First-principles data

Ru(0001) (clean), band of the antisymmetric C-H stretch of CH2 bonded to C and Zn (mixed with the antisymmetric C-H stretch of CH3 bonded to C; one mode per cell) at the reacting site before the step ZnEt* → Zn* + Et* (earlier: ZnEt2 dissociates at its bond to Et), simulation cell of 1.0 nm² by r²SCAN+rVV10 (remark: not checked against measurements) → infrared intensity (per cell, field normal to the surface) 0.1 km/mol
Lu + Lu system (two neutral atoms in free space), vs. Ecm, classical scattering on the repulsive part of V(r), lowest state found by scalar-relativistic MP2 (remark: not checked against measurements; far from CCSD(T), as second order isn't enough) → momentum-transfer cross section (at 100 eV) 4.97 Å²
product-side complex on the gas-phase ligand-exchange pathway from MoO2F2 + SiH(CH3)3 to MoH(O)2F + SiF(CH3)3, S = 0 by ωB97X-D3(BJ) → entropy at 298 K and 1 bar relative to the separated reactants -146.3 J/(mol K), total Hirshfeld charge on the first reactant's atoms -0.18 e
2H-MoSe2 (P63/mmc) with a substitutional Br_Se density of 3.2×10²⁰ cm⁻³ (1% of the Se sublattice), bulk layered compound, periodic impurities in the neutral charge state, lattice vectors from r2SCAN+rVV10 before doping, SOC off by r²SCAN on r²SCAN+rVV10 geometries (remark: not checked against measurements) → magnetic moment per dopant 0.37 μB, magnetic moment on Br 0.01 μB, magnetic moment on Br's neighbors 0.27 μB
amorphous Si3N4 with 4.3 NH2 and 4.3 NH per nm², etch step (*N)3Si(NH2) + HF(g) + HF(g) → (*N)3SiF + HF(g) + NH3(g) (HF replacing NH2, with a second HF as the proton's relay), at one SiN₄ unit with initial-state Si–N distances of 1.73, 1.73, 1.79 and 1.79 Å, lateral cell area 1.16 nm² by rev-vdW-DF2//r²SCAN+rVV10 (remark: not checked against measurements; its edge-sharing tetrahedra may be unusually reactive; one patch of a glass that a learned potential made; one site of one small amorphous model; the surface is metastable, as it has a lower form) → reaction energy (from the separated reactants to the separated products) -1.02 eV, reaction energy (from the separated reactants to the adsorbed products, before desorption) -1.90 eV, desorption energy of both gaseous products 0.88 eV
hydrogen interstitial (H_i) in amorphous In-W oxide with In:W = 5:1, 165-atom supercell, sample 6 by r²SCAN + transition-state theory (remark: a learned potential made the glass; the activation energy is too high, to judge by measurements on In-Ga-Zn oxides) → log10 of the defect's diffusivity in cm²/s (at 200 °C, Fermi level at the conduction band minimum, with trapping at charge -1) -13.9, log10 of the defect's diffusivity in cm²/s (at 400 °C, Fermi level at the conduction band minimum, with trapping at charge -1) -9.9
F-for-O substitution in amorphous Ga-Zn oxide with 2 Ga to every 1 Zn, averaged across sites by DD-PBE0 (remark: a learned potential made the glass; not checked against measurements) → Fermi level, counted upwards from the conduction band minimum, at which the ion takes two electrons and parts into a neutral O vacancy and a distant ion (charge +1) -0.40 eV
reaction of HfHI3 with H2 to form HfH2I2 and HI in the gas phase by r²SCAN-D4//ωB97X-D3(BJ) (remark: the same calculation in ωB97M-V missed its lab check on transition metals' reaction enthalpies) → reaction enthalpy at 298 K 193.3 kJ/mol
amorphous In-Ga-Zn oxide (In:Ga:Zn = 1:4:1), O atom (bonded to 1 In, 1 Ga and 1 Zn at 1.84 to 2.08 Å), defect-free, quenched sample 3 by LAK on r²SCAN geometries (remark: such values missed their lab check; a learned potential made the glass) → quadrupole coupling C_Q of ¹⁷O 4.24 MHz
c-BAs, Ti_{i}, q = +1, 3 unpaired spins, without phonon-carrier scattering by HSE06 (partly with r²SCAN force constants) + T-matrix and Boltzmann transport (remark: the same calculation in r2SCAN missed its lab check on dopants that give free carriers; leaves out scattering by the defect's spin or reorientation) → threshold defect concentration (lowering the lattice thermal conductivity at 300 K by 10%) 2.5e+17 cm⁻³, threshold defect concentration (lowering the lattice thermal conductivity at 300 K by 50%) 2.7e+18 cm⁻³
amorphous In-Ga-Zn-O (In:Ga:Zn = 4:1:1), Zn atom (neighbours O at 1.91, 1.97 and 1.99 Å; H at 1.73 Å; nearest metal In at 2.95 Å; 1.73 Å from the defect) at interstitial H (charge -1; as H on metal; nearest metals Zn at 1.7 Å, In at 1.9 Å, In at 3.1 Å, Zn at 3.2 Å and In at 3.2 Å) by LAK on r²SCAN geometries (remark: such values missed their lab check; a learned potential made the glass; usually not the lowest form at this charge) → quadrupole coupling C_Q of ⁶⁷Zn -19.6 MHz, field-gradient asymmetry η 0.74
amorphous Ga-Zn-O with Ga:Zn = 5:1, Ga atom (bonded to 5 O; 3.96 Å from the defect) at an O vacancy with one H 2.2 Å away (charge -1; as H on metal; the missing O was bonded to 2 Ga and 1 Zn; the metals nearest to the vacant site are Ga at 1.6 Å, Ga at 1.7 Å, Zn at 2.4 Å, Ga at 3.0 Å and Ga at 3.1 Å) by LAK on r²SCAN geometries (remark: such values missed their lab check; a learned potential made the glass; metals trap two of the electrons) → quadrupole coupling C_Q of ⁷¹Ga 5.4 MHz
α-cristobalite SiO2(101) surface with 4.9 F atoms per nm², N atom (bonded to 2 H and N) of intact adsorbed N2H4, coverage 0.61 × 10¹⁴ cm⁻² by r²SCAN ΔSCF on r²SCAN+rVV10 geometries (remark: not checked against measurements) → core-level N 1s binding-energy shift (relative to N bonded to 2 H and N in gaseous N2H4) 1.25 eV, initial-state part of the N 1s shift (relative to N bonded to 2 H and N in gaseous N2H4) 2.20 eV, final-state (screening) part of the N 1s shift (relative to N bonded to 2 H and N in gaseous N2H4) -0.95 eV
amorphous InGaZnO4 of low density (5.24 g/cm³), O atom (neighbours Ga at 1.82 Å (which has 4 O), Ga at 1.91 Å (4 O), Ga at 1.92 Å (4 O); 1.84 Å from the defect) at an O vacancy (charge +2; the missing O was bonded to 1 In and 2 Ga; nearest metals Ga at 1.9 Å, Ga at 2.2 Å, In at 2.7 Å, Ga at 3.2 Å and Zn at 3.5 Å), 1 eV broadening, energy scale calibrated to ZnO's measured peak by LAK with a full core hole on r²SCAN geometries (remark: such values missed their lab check; a learned potential made the glass) → onset of the O K-edge absorption (where the cross-section reaches 0.25 Mb) 532.22 eV, centroid of the O K-edge absorption (over 528 to 548 eV) 538.99 eV, peak energy of the O K-edge absorption (1st of 4 peaks) 533.3 eV, peak energy of the O K-edge absorption (2nd of 4 peaks) 535.3 eV, peak energy of the O K-edge absorption (3rd of 4 peaks) 538.7 eV, peak energy of the O K-edge absorption (4th of 4 peaks) 541.9 eV
Mg diffusion along the Σ11 (113)[1-10] symmetric tilt grain boundary in fcc Rh by RPBE (remark: the same calculation in r2SCAN missed its lab check) → activation energy including any defect formation (along [1-10]) 2.25 eV, activation energy including any defect formation (along [33-2]) 2.97 eV, activation energy in the easiest direction minus the bulk's -1.07 eV, activation energy in the easiest direction minus the bulk's, plus the segregation energy -1.27 eV
amorphous In-Ga-Zn-O (In:Ga:Zn = 1:1:4), O atom (bonded to 1 In, 1 Ga and 2 Zn; 3.69 Å from the defect) at an O vacancy holding two H (charge 0; as two H on metals; the missing O was bonded to 2 In and 2 Zn; nearest metals In at 2.0 Å, Zn at 2.1 Å, Zn at 2.2 Å, In at 2.9 Å and Ga at 3.1 Å) by HSE06 on r²SCAN geometries (remark: such values missed their lab check; a learned potential made the glass) → quadrupole coupling C_Q of ¹⁷O 3.13 MHz
aqueous reaction Si(NH2)3-NH2 + HF2⁻ (Si–N scission, SiN_x cluster model), 2 added explicit waters, c(etchant) = 1 mol/L, along the associative path by ωB97M-V/SMD//B3LYP-D4 (remark: this method missed its lab check; ωB97M-V's Si-N barriers are far below those from measured etch rates) → Gibbs energy barrier at 25 °C (largest rise from the reactants or any minimum reached first) 42.4 kJ/mol, log10 of the Eyring rate per bond in s⁻¹ (25 °C, 1 mol/L of etchant) 5.4, log10 of the second-order Eyring rate constant per bond in L mol⁻¹ s⁻¹ (25 °C, dilute limit) 5.4
entrance-channel complex of the gas-phase Mo(OH)3F3 + H2O → Mo(OH)4F2 + HF protolysis, S = 0 by ωB97M-V//ωB97X-D3(BJ) (remark: not checked against measurements) → enthalpy at 298 K relative to the separated reactants -46.2 kJ/mol
pristine RuO2(110) surface, reaction AlMe3 → AlMe2* + Me* (dissociative adsorption), surface supercell of 1.18 nm² by r²SCAN+rVV10 (remark: not checked against measurements; r2SCAN+rVV10's magnetism here may be an artefact) → reaction energy (from the separated reactants to the product) -2.77 eV, reaction energy (from the separated reactants to the product, at the best site found) -4.22 eV
SiO2/4H-SiC (polar faces), O atom (bonded to 2 Si at 1.63 to 1.66 Å with an angle of 164°; 3.5 Å from the defect's centre; 1.0 Å into the amorphous SiO2 from the interface at the Si face (0001) of 4H-SiC) at an O vacancy with added F (charge 0; spin moment 1 μB; 1.0 Å into the amorphous SiO2 from the interface at the Si face (0001) of 4H-SiC) in a stack by HSE06 ΔSCF (remark: atoms' shifts narrowly missed their lab check; one small model of the interface; the mean of any spin-split line) → core-level O 1s binding-energy shift (relative to the mean line inside the amorphous SiO2 without the defect) -0.47 eV
zinc-blende InP, O_{P}–N_{P} pair, charge -1, atom: N with 4 In at 2.20 to 2.34 Å, part of the defect by r²SCAN ΔSCF (remark: such values missed their lab check; one k-point can split like atoms by about 0.3 eV) → core-level N 1s binding-energy shift (relative to N on P's site at charge 0) -0.73 eV, initial-state part of the N 1s shift (relative to N on P's site at charge 0) -0.68 eV, final-state (screening) part of the N 1s shift (relative to N on P's site at charge 0) -0.05 eV
intermediate of the gas-phase ligand exchange Cu(dmap)2 + SiH3N(CH3)2 → Cu(N(CH3)2)(dmap) + SiH3OCH(CH2N(CH3)2)(CH3), doublet, with both the old and the new bonds; dmap: 1-dimethylamino-2-propoxide by PW6B95-D3(BJ)//ωB97X-D3(BJ) (remark: not checked against measurements) → enthalpy at 298 K relative to the separated reactants -36.9 kJ/mol
ZnO with dual cation substitution by Li (4.17%) and Sc (4.17%) in the layered-hexagonal (h-BN-type) phase, layers held planar, relaxed lattice parameters and positions (zero stress), one Zn44Li2Sc2O48 SQS, no configurational averaging by HSE06 on r²SCAN+rVV10 geometries (remark: this method missed its lab check) → computed band gap (counting any defect levels) 2.74 eV
amorphous HfO2 on amorphous InGaZn4O7, O vacancy with added 2 H (charge +4; 0.5 Å into the amorphous InGaZn4O7 from the interface; nearest its centre are H at 0.6 Å, O at 1.0 Å and H at 1.5 Å) in a stack by PBEsol on HSE06 geometries (remark: atoms' shifts narrowly missed their lab check; one small model of the interface; includes a wider rearrangement of the stack; an unsure alignment; atoms move off their sites; the passivant doesn't stay bonded at the defect; the defect has rebonded away from its first site) → initial-state O 1s binding-energy shift caused by the defect (one atom 3.0 Å from the defect's centre) 0.15 eV, initial-state Zn 2p binding-energy shift caused by the defect (one atom 3.0 Å from the defect's centre) 0.44 eV, initial-state Hf 4f binding-energy shift caused by the defect (one atom 3.0 Å from the defect's centre) 0.55 eV, initial-state Zn 2p binding-energy shift caused by the defect (one atom 3.1 Å from the defect's centre) 0.51 eV, initial-state O 1s binding-energy shift caused by the defect (one atom 3.1 Å from the defect's centre) 0.10 eV, initial-state O 1s binding-energy shift caused by the defect (one atom 3.2 Å from the defect's centre) 0.47 eV
S substituting for Co at the coincidence interface of Si-terminated CoSi2(111) with bcc Ta(110), one impurity atom per 1.22 nm², near-coincidence match of 5:8 surface cells, in-plane rotation 24.7°, misfit accommodated by straining the tantalum 0.5% and -1.5% by RPBE (remark: not checked against measurements; an idealized interface, with no sites tried inside the Ta; the solute relaxes over 1 Å off that site) → segregation energy from a substitutional site in bulk CoSi2 (negative if bound) (most stable site) -0.34 eV
(100)-(2×1) Si0.5Ge0.5 with one Cl on each dimer atom, etch step (*Ge)(*Si)(*SiCl)GeCl + Cl(g) → (*Ge)(*SiCl)GeCl2 + *Si• (Cl• breaking the Ge-Si back bond, from the Ge side), at a site where one Ge atom starts bonded to Cl at 2.16, Si at 2.41, Si at 2.47, Ge at 2.44 Å, 1.22 nm² cell by RPBE//r²SCAN+rVV10 (remark: not checked against measurements; one random arrangement of the alloy; without the halogen atom's spin-orbit coupling) → adsorption energy before reaction (negative if bound) -0.12 eV
the reaction PtCl2(CO)2* → PtCl2(CO)* + CO* on Si-terminated PtSi(011) (axes b < a < c) precovered with 2.5 H per nm², 1.58 nm² cell by harmonic transition-state theory on r²SCAN+rVV10//rev-vdW-DF2 (remark: the same calculation in rev-vdW-DF2 missed its lab check on clean surfaces' barriers; a lower path, on which other bonds change too, may exist; any barrier to entering the layer is left out; may be too fast, as any rise to the separated fragments isn't counted) → log10 of the reaction probability per collision from the gas (300 °C, if the layer doesn't block it) 0.0
gas-phase dissociative ionization e⁻ + SeMe(NHtBu) → SeMe + NHtBu⁺ (rearranged) + 2 e⁻ by PBE0-D3(BJ)//ωB97X-D3(BJ) (remark: not checked against measurements) → thermochemical threshold energy at 0 K 7.17 eV
clean h-La2O3(0001) surface, ordered monolayer of the sulfonic acid C18H38O3S (R-SO3H → RSO3* + H*, R = octadecyl, H* on a surface anion), packing density 3.74 molecules/nm², 2 per supercell by rev-vdW-DF2 (remark: this kind of calculation missed its lab check; such changes were mostly too negative; includes a rearrangement of the surface) → change in work function on coating (the step in the vacuum level, with no band bending) -0.26 eV
amorphous In-Ga-Zn-O (In:Ga:Zn = 5:1:6), O atom (bonded to 2 In and 2 Zn at 1.93 to 2.24 Å), no defects, quench #6 by LAK on r²SCAN geometries (remark: such values missed their lab check; a learned potential made the glass) → quadrupole coupling C_Q of ¹⁷O -1.75 MHz
a shorted capacitor of polar (Pca21) Hf0.5Zr0.5O2 (001) between Ti-ended TiN(111) electrodes, 8 cation planes thick, ordered alloy, rock-salt TiN strained to fit the film, single domain, polarization counted from cubic fluorite, with Al in place of all the outermost cations and 1/2 O removed for each outermost cation at its top interface, at the top electrode by spin-polarized r²SCAN+rVV10 on geometries relaxed without spin (remark: the same calculation in r2SCAN+rVV10 missed its lab check; an interface reacted; includes any change in the interface's bonding) → change in the electron barrier on polarization switching (pointing away from the electrode minus toward it) 0.95 eV
hydroxylated (-111) face of monoclinic-phase HfO2 bearing 2.3 terminal and 2.3 bridging OH groups per square nanometer, surface O atom (bonded to 2 Hf, and to Ti of the adsorbate; 0.7 Å below the adsorbate-free surface's top heavy atom) beside the adsorbed product of the step O-H* + O-Ti(OiPr)3* → (O)2Ti(OiPr)2* + iPrOH (earlier: Ti(OiPr)4 binds at O-H and loses OiPr as iPrOH), coverage 0.76 × 10¹⁴ cm⁻² by HSE06 ΔSCF on r²SCAN+rVV10 geometries (remark: its lab check passed, but had no case like this; the product may have lower forms) → core-level O 1s binding energy (from the vacuum level of the adsorbate-free surface, calibrated to one measured line) 535.07 eV, core-level O 1s binding-energy shift (relative to the substrate's own line) -0.12 eV